Calculated properties

At the TASK level, V_O with added H near the a-HfO₂/a-InGaZnO₄ interface (5.7 Å from interface 1 on the amorphous HfO₂ side) (remark: one site in one model; one charge is only metastable; the passivant doesn't stay bonded at the defect; includes a wider rearrangement of the stack; the same calculation in HSE06 missed its lab check) shows a (+3/+2) charge transition level above the VBM of amorphous InGaZnO₄ of 5.00 eV and a (+3/+1) charge transition level above the VBM of amorphous InGaZnO₄ of 2.65 eV.
At the HSE level, interstitial O near the interface of amorphous Al2O3 on amorphous InGaZnO4 (2.3 Å into the amorphous InGaZnO4 from interface 1, bonded to 2 O at charge +2, bonded to 2 Ga + 1 Zn at charge -2) (remark: one site in one model; a metastable level; includes a wider rearrangement of the stack; this method missed its lab check) shows a (+2/+1) charge transition level above the VBM of amorphous InGaZnO₄ of 1.05 eV, a (+2/+1) charge transition level below the CBM of amorphous InGaZnO₄ of 1.57 eV, a (+2/+1) charge transition level above the VBM of amorphous Al₂O₃ of 0.64 eV and a (+2/+1) charge transition level below the CBM of amorphous Al₂O₃ of 4.80 eV.
At the TASK level, hydrogen interstitial near the heterointerface of an amorphous SiO₂ film on amorphous InGaZnO₄ (0.9 Å inside a-InGaZnO₄ from interface 1, coordinated by 1 O (q = +1) or 2 Ga (q = -1)) (remark: one site in one model; a metastable level in HSE06; the glass itself may hold the carrier; the same calculation in HSE06 missed its lab check) shows a (0/-1) charge transition level above the VBM of amorphous InGaZnO₄ of 0.73 eV.